Simulation summary

At the GGA-PBEsol level, Zr2HfTi3O2 (Imm2) shows an average DOS within approximately ±0.4 eV of the Fermi level of 0.586 states/eV per atom, a Hill shear modulus of 86.71 GPa, a VRH-averaged elastic modulus E of 218.1 GPa, a highest Gamma-point phonon wavenumber of the calculated cell of 554.4 1/cm, a ΔE_mix vs. Cmmm ZrTi2O and Cmmm ZrHf2O of 10.57 meV per atom and a νH of 0.258.
At the r²SCAN level, Hf2Ti3NbN6 (No. 164) shows an average DOS within approximately ±0.4 eV of the Fermi level of 0.405 states/eV per atom.
According to rev-vdW-DF2, HfZr3Se6Te2 (P3m1) (+1.5% biaxial strain in the (0001) plane) has an average DOS within approximately ±0.4 eV of the Fermi level of 0.240 states/eV per atom.
At the LDA level, Ti6TaSiC4 (No. 187) shows an average DOS within approximately ±0.4 eV of the Fermi level of 0.438 states/eV per atom.
At the LDA level, Ta2MnFeRu4 (I4/mmm) shows an average DOS within approximately ±0.4 eV of the Fermi level of 1.003 states/eV per atom, a spin polarization near the Fermi level of -16.83 % and a max. atomic spin moment ms of 2.995 μB.
At the rSCAN level, Ru3Rh (No. 221) shows an average DOS within approximately ±0.4 eV of the Fermi level of 1.011 states/eV per atom.
At the HSE level, CoAl5 (No. 140) shows an average DOS within approximately ±0.4 eV of the Fermi level of 0.234 states/eV per atom.
At the WC level, Cr2AlB2 MAB phase shows an average DOS within approximately ±0.4 eV of the Fermi level of 0.561 states/eV per atom.
According to r2SCAN+D3(BJ), ordered NbSe1.75S0.25 (No. 160) has an average DOS within approximately ±0.4 eV of the Fermi level of 0.659 states/eV per atom and a highest Gamma-point phonon wavenumber of the calculated cell of 352.4 1/cm.
According to optB88-vdW, Ti2NbPd (No. 65) has an average DOS within approximately ±0.4 eV of the Fermi level of 1.022 states/eV per atom.
According to r2SCAN+D3(BJ)+SOC, TaNb2Hg6In3 (No. 65) has an average DOS within approximately ±0.4 eV of the Fermi level of 0.542 states/eV per atom.
At the vdW-DF-C09 level, ordered Hf3Mo0.5W0.5Co2 (No. 139) (using the Al6MoWCo4 cell parameters) shows an average DOS within approximately ±0.4 eV of the Fermi level of 0.820 states/eV per atom.